Calculated properties

We ran r2SCAN meta-GGA on a neutral titanium vacancy defect (Vac_{Ti}) in TiPd9Al2 (P4/mmm) (supercell size: 48 atoms) and found that its mean radial shift ⟨Δr⟩ of the defect's first neighbours (negative if inward) is 0.011 angstrom and its largest displacement of a host atom is 0.348 angstrom.